Within DFT-PBEsol, MgRh2Al in Fm-3m is found to have a V/N of 13.7 Å^3/atom.